Computed values

## Mo3TaN2 (space group C2/m, no. 12)
LDA results
average Ta-site bond length (3 nearest neighbors): 2.127 Å